SbPS₃ (Pmn2₁, No. 31) by r2SCAN+D4 (remark: doubtful: it includes the strain energy of another functional's geometry) → alloy formation enthalpy from the Pnma parent compounds Sb₂S₃ and P₂S₃ 51.06 meV per atom